DFT results

* chlorinated α-Al2O3(0001) surface with 5.1 terminal Cl/nm² and 5.1 bridging OH/nm², etch step *AlCl + *OH + HF(g) + HF(g) → *AlCl-F + HF(g) + H2O(g) (HF turning OH into H2O, with a second HF as the proton's relay), simulation cell of 1.37 nm²: rev-vdW-DF2//r2SCAN+rVV10 (remark: not checked against measurements) activation barrier (from the adsorbed state) 1.23 eV, transition-state energy (relative to the separated reactants) 0.34 eV
* solid Ti(C8H13O3)2(OiPr)2 (C8H13O3 has SMILES CC([O-])=CC(=O)OC(C)(C)C), molecular crystal (hypothetical), prototype: Zr analogue, space group: C2/c, f.u. per primitive cell: 2, disorder: approximated by an ordered model: r2SCAN-D4//rev-vdW-DF2 (remark: the same calculation in rev-vdW-DF2 missed its lab check on differences between like compounds) static sublimation energy (no vibrations) 109.7 kJ/mol, sublimation enthalpy at 298 K (estimated as the static energy minus 2RT) 104.7 kJ/mol, D4 dispersion part of the static sublimation energy 88.3 kJ/mol
* aqueous etch step in which water breaks the Si-H bond of SiGe (modeled as the cluster Si(GeH3)3-H), neat H₂O, associative path, 3 added explicit H₂O: r2SCAN-D4/SMD//B3LYP-D4 (remark: this method missed its lab check) Gibbs energy of the reactant complex relative to the separated reactants (25 °C) 21.7 kJ/mol, Gibbs energy of the intermediate relative to the separated reactants (adduct, 25 °C) 105.0 kJ/mol, Gibbs energy of the second transition state relative to the separated reactants (Si-H breaks and 2 H transfers, 25 °C) 119.6 kJ/mol, Gibbs energy of the product complex relative to the separated reactants (25 °C) -28.4 kJ/mol
* a-HfO2 slab with 6.7 surface OH per nm², reaction [C5H13O2Si]* + Hf(NEtMe)4 → NEtMe* + [C5H13O2Si]Hf(NEtMe)3* (Hf(NEtMe)4 = tetrakis(ethylmethylamido)hafnium) at a full inhibitor layer of trimethoxy(propyl)silane (bound by Si(nPr)(OMe)3 + H* → SiC5H13O2* + CH4O; 2.5 per nm²), 1.19 nm² slab cell, gas phase at 10 Pa: transition-state theory on ωB97M-V//r2SCAN+rVV10 (remark: not checked against measurements; from a constrained structure, not a true saddle; one patch of a glass that a learned potential made; the final products' energy is unknown; with estimated vibrations) log10 of the net rate per site in s⁻¹, ignoring competing reactions (150 °C) -24.9, log10 of the net rate per site in s⁻¹, ignoring competing reactions (250 °C) -21.5, log10 of the net rate per site in s⁻¹, ignoring competing reactions (350 °C) -19.2
* indium monophosphide [#216], Shockley partial of 90° character, Burgers vector 1/6⟨112⟩, line along ⟨110⟩, glide plane (111), core structure: glide set, with the single-period reconstruction, dipole array with cores 20 Å apart: HSE06 on r2SCAN geometries (remark: not checked against measurements) line energy (core, elastic and stacking fault parts, mean of the In and P cores) 0.527 eV/Å
* wurtzite Al0.75Sc0.25N doped with 16.7% Ga on the cation sites, (0001) film, ε_xx = ε_yy = +2%, single SQS cell (Al28Sc12Ga8N48): r2SCAN+rVV10 effective coordination number of Al 4.0, mean bond length of Al 1.916 Å, effective coordination number of Ga 4.0, mean bond length of Ga 1.971 Å, effective coordination number of Sc 4.0, mean bond length of Sc 2.095 Å
* SiOC(CH3)(CHC(CH3)(O)) adsorbed on Si-terminated NiSi2(111): rev-vdW-DF2 net Bader charge on the adsorbate -1.19 e, work function change on adsorption (one adsorbate per 1.15 nm²) -0.19 eV, highest harmonic wavenumber of the adsorbate 3059 cm-1
* gas-phase oxidative addition NbCp(CO)3 + H2 → NbH2Cp(CO)3: ωB97M-V//ωB97X-D3(BJ) Eckart tunneling factor at the highest transition state (100 °C) 1, Eckart tunneling factor at the highest transition state (200 °C) 1, Eckart tunneling factor at the highest transition state (300 °C) 1, Eckart tunneling factor at the highest transition state (400 °C) 1
* a-SiO2 slab with 4.1 surface OH per nm², RuO4 adsorbed on a full inhibitor layer of acetic acid (bound by AcOH + OH* → C2H3O2* + H2O; 3.4 per nm²), less one molecule per cell,, A = 1.45 nm² per cell: r2SCAN+rVV10 (remark: not checked against measurements; one patch of a glass that a learned potential made; the slab has a lower form) molecular adsorption energy (negative if bound) -0.55 eV
* the gas-phase dissociative electron attachment e⁻ + CClBrI → CBrI⁻ + Cl: B2GP-PLYP-D3(BJ)//ωB97X-D3(BJ) (remark: not checked against measurements) thermochemical threshold energy at 0 K 0.96 eV
* surface reaction H2O* + I* → HI* + OH* on the Ru/Si-terminated (110) surface of CsCl-type RuSi: harmonic transition-state theory on r2SCAN+rVV10//rev-vdW-DF2 (remark: the same calculation in rev-vdW-DF2 missed its lab check on barriers) log10 of the forward rate constant in s⁻¹ (200 °C, per site at unit coverages) -0.6, log10 of the forward rate constant in s⁻¹ (300 °C, per site at unit coverages) 1.5, log10 of the forward rate constant in s⁻¹ (400 °C, per site at unit coverages) 2.9, log10 of the backward rate constant in s⁻¹ (300 °C, per site at unit coverages) 11.1
* reduced-density amorphous InGaZnO4 (ρ = 4.75 g cm⁻³), Ga atom (bonded to 4 O; 3.56 Å from the defect) at an O vacancy (charge +2; the missing O was bonded to 2 Ga and 1 Zn; nearest metals Ga at 2.5 Å, Ga at 2.9 Å, Zn at 3.0 Å, Ga at 3.6 Å and In at 3.8 Å): DFT (r2SCAN) (remark: not checked against measurements; a learned potential made the glass; without the cell's charged background, about 0.2 eV higher per unit of positive charge; with the core hole its sign may differ) initial-state Ga 1s binding-energy shift (relative to its element's mean in the defect-free film) -0.21 eV, initial-state Ga 1s binding-energy shift (relative to the same atom without the defect) 0.27 eV
* amorphous TiO2 with 4.1 OH per nm², inhibitor layer of pyridine (bound by pyridine + H* → C5H6N*), 1.46 nm² cell, 0.7 molecules per nm²: r2SCAN+rVV10 (remark: one patch of a glass that a learned potential made) fraction of the surface covered by the molecules' van der Waals spheres 0.23, diameter of the widest opening 7.7 Å, mean height of the molecules' top atoms above the surface 0.2 Å
* F⁻-assisted aqueous reaction Si(NH2)2(OH)-NHSiH3 + H2O (Si–N cleavage, silicon nitride cluster model), 3 additional explicit H₂O, etchant at 1 mol L⁻¹, associative reaction path: ωB97M-V/C-PCM//B3LYP-D4 (remark: this method missed its lab check; in ωB97M-V/SMD it lies below a neighboring minimum, so is no barrier from that side) Gibbs energy of the third transition state relative to the separated reactants (H transfer, 25 °C) 62.0 kJ/mol, Gibbs energy of the fourth transition state relative to the separated reactants (H transfer, 25 °C) 61.5 kJ/mol
* shorted metal-ferroelectric-metal structure of Pca2_1 Hf0.5Zr0.5O2(001) with W(110) as top and bottom electrodes, 8-cation-layer monodomain film, cation-ordered, sharp interfaces, bcc W electrodes strained to the film lattice, 1/2 excess N per terminal cation at the top interface, P referenced to cubic fluorite and directed away from the top electrode: TASK on r2SCAN+rVV10 geometries (remark: not checked against measurements) shift of the top interface's electron barrier from the stoichiometric interface's 0.21 eV
* clean rhodium (111) surface, reaction aniline → NHPh* + H* (by N-H scission), 0.99 nm² slab cell, gas phase at 10 Pa: transition-state theory on r2SCAN+rVV10 (remark: this method missed its lab check on sticking probabilities; assumes that the H is carried off; r2SCAN+rVV10's magnetism here may be an artefact) log10 of the net rate per site in s⁻¹, ignoring competing reactions (150 °C) 3.1, log10 of the net rate per site in s⁻¹, ignoring competing reactions (250 °C) 4.3, log10 of the net rate per site in s⁻¹, ignoring competing reactions (350 °C) 4.3, log10 of the net rate per site in s⁻¹, ignoring competing reactions (450 °C) 4.3